Simulation summary

Q: What does TASK give for O-deficient site (V_O) with added N close to the a-HfO₂/a-In₃GaZn₂O₈ interface (0.5 Å from interface 2 on the amorphous In₃GaZn₂O₈ side) (remark: one site in one model; shallow levels aren't counted; the defect moves or rebonds away from this site; includes a wider rearrangement of the stack; a more oxidized form may be more stable)?
A: The stable charge with the Fermi level at the VBM of amorphous In3GaZn2O8 is 5 e.

Task: estimate the PBEsol + Landauer transport result for H at the Σ5 symmetric tilt GB in bcc W with boundary plane (210) and tilt axis [001] (interstitial, 1.11 solute atoms/nm²) (remark: the same calculation in r2SCAN missed its lab check on pure metals' clean boundaries; may not be converged).
Answer: specific resistance added to the clean boundary's 0.010 fΩ m², specific resistance 1.34 fΩ m², mean electron reflection probability 55.6 % and Landauer conductance per area 0.4148 ×10¹⁵ S/m²

Q: What does HSE06-D3//r²SCAN+rVV10 give for SiMe3Cl adsorbed on hydroxylated α-Al2O3(0001), with 5.1 terminal OH and 5.1 bridging OH per nm² (coverage 0.73 per nm², intact) (remark: not checked against measurements; at best metastable, as a reacted form is lower in r2SCAN+rVV10)?
A: The adsorption energy (negative if bound) is -0.51 eV.

Task: estimate the LAK with a full core hole on r²SCAN geometries result for an O atom (of a hydroxyl; neighbours In at 2.21 Å (which has 5 O), In at 2.25 Å (6 O), In at 2.45 Å (6 O); H at 0.975 Å; 0.98 Å from the defect) at interstitial H (charge +1; as a hydroxyl; nearest metals In at 2.6 Å, In at 2.6 Å, In at 2.6 Å, In at 2.7 Å and Zn at 2.8 Å) in amorphous In-Zn oxide (In:Zn = 2:1) (1 eV broadening, energy scale calibrated to ZnO's measured peak) (remark: not checked against measurements; a learned potential made the glass; includes a lasting rearrangement of the glass).
Answer: peak cross-section of the O K-edge absorption (1st of 3 peaks) 1.55 Mb, peak cross-section of the O K-edge absorption (2nd of 3 peaks) 0.74 Mb and peak cross-section of the O K-edge absorption (3rd of 3 peaks) 0.45 Mb

Task: estimate the r2SCAN result for a Zn atom (neighbours O at 1.95, 1.97, 1.98 and 2.13 Å; nearest metal Ga at 2.95 Å; 2.15 Å from the defect) at interstitial H (charge +1; as a hydroxyl; nearest metals Zn at 2.2 Å, Zn at 2.4 Å, In at 2.6 Å, Zn at 2.6 Å and Ga at 2.9 Å) in amorphous In-Ga-Zn-O (In:Ga:Zn = 1:3:2) (remark: such values missed their lab check; a learned potential made the glass; the sign means little, as η is near 1).
Answer: quadrupole coupling C_Q of ⁶⁷Zn 19.5 MHz and field-gradient asymmetry η 0.94

Q: What does optB88-vdW on rev-vdW-DF2 geometries give for an ordered monolayer of the carboxylic acid C13H26O2 (R-COOH → RCOO* + ½ H2, R = dodecyl) on Nb(110) (clean surface) (packing density 3.72 molecules/nm², 2 per supercell) (remark: not checked against measurements; a carboxylate has bent over, and binds through its carbon too)?
A: The reaction energy per molecule (from the uncoated surface and the gas, negative if favourable) is -4.63 eV.

Q: What does optB88-vdW//rev-vdW-DF2 give for SiCl₄* on Si-terminated CoSi₂(111) at a preadsorbed EtCp coverage of 3.4 nm⁻² (1.49 nm² surface supercell) (remark: the same calculation in rev-vdW-DF2 missed its lab check on clean surfaces; the layer has a lower arrangement that the search missed)?
A: The adsorption energy (negative if bound) is -0.54 eV.

Q: What does r2SCAN give for a free-standing 1.3 nm thick (110) film of Al3Sc in Pm-3m (9 atomic layers, both faces Al-terminated, with 4.2 H atoms/nm² adsorbed in an ordered layer on the top face)?
A: The height of H above the film's highest atom is 1.14 Å and the shortest distance from adsorbed H to Al is 1.80 Å.

Task: estimate the ωB97M-V/SMD//B3LYP-D4 result for the aqueous cleavage of the Si-Si bond of SiH(OSiH3)2-SiH3 (a cluster model of silicon's native oxide) by OH⁻ with N(CH3)4⁺ (associative mechanism, 3 additional explicit waters, preformed etchant complex at 1 mol/L) (remark: this method missed its lab check).
Answer: electronic energy of the reactant complex relative to the separated reactants -38.7 kJ/mol, electronic energy of the first transition state relative to the separated reactants (Si-O forms and H transfer) -37.0 kJ/mol, electronic energy of the first intermediate relative to the separated reactants (adduct) -88.4 kJ/mol, electronic energy of the second transition state relative to the separated reactants (Si-Si breaks) -75.4 kJ/mol, electronic energy of the second intermediate relative to the separated reactants (with the bond broken and a new group on the center) -96.9 kJ/mol and electronic energy of the third transition state relative to the separated reactants (H transfer) -84.2 kJ/mol

Task: estimate the r2SCAN result for the (10-16)[1-210] symmetric tilt grain boundary in hcp Hf.
Answer: radius of the largest interstitial hole, to the nearest nucleus 2.32 Å

Task: estimate the HSE06-D3(BJ)//r²SCAN+rVV10 with a ωB97M-V cluster correction result for the etch step (*O)3Si(OH) + HF(g) + H2O(g) → (*O)2SiF(OH) + *OH + H2O(g) (HF breaking the Si-O back bond, with H2O as the proton's relay) on amorphous SiO2 with 1.4 free OH per nm² (at the Si that starts bonded to O at 1.62, O at 1.63, O at 1.65 and O at 1.66 Å, whose 1.66 Å bond breaks, 1.45 nm² cell) (remark: r2SCAN+rVV10 missed its lab check on barriers; one patch of a glass that a learned potential made; one site of one small amorphous model; the surface is metastable, as it has a lower form).
Answer: activation barrier (from the adsorbed state) 0.67 eV

Task: estimate the r²SCAN+rVV10 result for the clean Ru(101̄0) surface after uptake of 6.5 N atoms/nm² (surface unit cell of 0.92 nm²) (remark: from a provisional projection; r2SCAN+rVV10's magnetism here may be an artefact).
Answer: mean ICOHP of the intact back bonds to Ru before the modification (surface Ru bonded to 1 N of the added atoms) -1.59 eV and mean ICOHP of the intact back bonds to Ru after the modification (surface Ru bonded to 1 N of the added atoms) -1.41 eV

Task: estimate the PBE0-D3(BJ)/SMD//B3LYP-D4 result for the aqueous Si(GeH₃)(OH)₂-GeH₃ + F⁻ reaction (Si–Ge cleavage, SiGe cluster model) (associative pathway, 6 additional explicit waters, etchant concentration 1 mol/L) (remark: this method missed its lab check).
Answer: Gibbs energy of the product complex relative to the separated reactants (25 °C) -59.2 kJ/mol

Task: estimate the r²SCAN on r²SCAN+rVV10 geometries result for an O atom (bonded to Mo, and to Ti of the surface) of intact adsorbed MoOCl4 on bare C54-TiSi2(001) (coverage 0.64 per nm²) (remark: the thin slab distorts; the surface is metastable, as it has a lower form; partly dissociated, with a bond stretched by over 18%; at best metastable, as a reacted form is lower).
Answer: Bader charge of O (ground state) -1.00 e, Bader charge of O (with the core hole, counting its charge) -0.70 e and adsorbate's gain of Bader electrons with the core hole (which overstates the charge transfer) 0.82

Task: estimate the binary-encounter-Bethe (BEB) theory on Hartree-Fock orbitals with an ωB97M-V threshold result for gaseous AsEt2 (name: diethylarsenic) (remark: this method missed its lab check).
Answer: peak total electron-impact ionization cross section 15.3 Å²

Task: estimate the PBE0-D3(BJ)//ωB97X-D3(BJ) result for the reactant complex of the gas-phase abstraction Ti(N(CH3)2)3Cp + OH → Ti(CH3NCH2)(N(CH3)2)2Cp + H2O (doublet state) (remark: not checked against measurements).
Answer: enthalpy at 298 K relative to the separated reactants -158.9 kJ/mol